Calculated properties

Formula; Symmetry; Method; Result
delta′-NbN; -; PW91; "electronic DOS in a window of about ±0.2 eV centered on the Fermi energy 0.205 states/eV per atom; average Fermi velocity 4.501 10⁵ m/s"
RuIrPtNiAl4; Pmmm; GGA-PBEsol; "density ρ 10.40 g/cm3; nearest-neighbor distance averaged over all atoms 2.534 Å; cell length a 3.022 Å; b lattice parameter 5.812 Å; c-axis length 5.956 Å; mean bond length at the Pt site for 14-fold coordination 2.785 Å"